Computed values

Formula  Space group  Case  Method  Remark  Result
RhPdAs  P-62m  (10-10) facet, 11.1 Å film  PBEsol  -  surface formation energy 1.6 J/m^2
OsBiSe  P21/c  (010) surface, 6.4 Å film  WC  -  electron affinity (EA) 4.4 eV
hexagonal delafossite ScCuO2  -  Mn replacing Cu, 1 in 8  GW (G0W0@r2SCAN)  -  calculated gap between the highest occupied and lowest unoccupied levels 0.948 eV
MgSc5Pt4  P4/mmm  -  PBEsol  -  elastic stiffness c44 54.51 GPa; Poisson's ratio from the Hill-averaged bulk and shear moduli 0.314; speed of sound (longitudinal, polycrystalline) 3.929 km/s; polycrystalline shear wave velocity 2.048 km/s; θD from the mean sound velocity 259.5 K
Ba3CaMg  Cmcm  (010) facet, 12.1 Å film  HISS  -  calculated energy band gap 0.0 eV
TaMo2C  -  (11-20) film, about 8 Å thick (on the ordered crystal's own axes), with Cr for the outermost Mo  r2SCAN  doubtful: this method may have relaxed the cell to another structure than the given one  magnetization M 0.6 μB per atom
ScAl5N6  P3m1  -  HSE06  -  calculated largest energy gap near the Fermi level 4.345 eV; calculated gap between the highest occupied and lowest unoccupied levels 4.345 eV
VMo3  Immm  (010) facet, 8.7 Å film  HSE12s  doubtful  electronic DOS in a window of about ±0.2 eV centered on the Fermi energy 0.596 states/eV per atom
Pd9NiSn2  P4/mmm  -  r2SCAN  not the ground state; doubtful  formation energy per atom -0.3 eV per atom
K2NaNbSe4  I-42m  -  LDA  -  average electron effective mass 0.78 m₀
AgCdHgAlS4  Ama2  -  HSE06  -  calculated energy band gap 1.8 eV
CdHgTe2  P21/c  sheet, 3 layers  rVV10  -  reciprocal of the direction-averaged inverse hole effective mass 0.256 m₀
YLuGe2O7  C2  neutral Ge vacancy, 33-atom cell  DD-RSH-CAM  -  calculated gap between the highest occupied and lowest unoccupied levels 4.665 eV; total magnetic moment per cell 4 Bohr magnetons; highest spin magnetic moment among all atomic sites 0.994 Bohr magnetons
Mg2CdZn2Se5  R3m  -  r2SCAN  -  average electron effective mass 0.15 m₀
In7Sn3  P6_3mc  Pb replacing In (6-fold site), 1 in 28  r2SCAN  -  substitution energy E_sub -0.1 eV
NbAuAl  P-6m2  Ga replacing Al, 1 in 12  r2SCAN  -  a-axis length 4.388 angstrom; c-axis length 3.032 angstrom; mean distance between the dopant and its 3 nearest neighbours 2.551 angstrom; atomic volume change ΔΩ/Ω0 -0.081 %